Simulation summary

crystal	space group	theory	remark	ΔE_mix vs. P63/mmc Li9Ge4 and P63/mmc Li9Si4 [meV atom⁻¹]
ordered Li9Si2.5Ge1.5	P3m1	PBE+D3(BJ)	doubtful: it includes the strain energy of another functional's geometry	2.578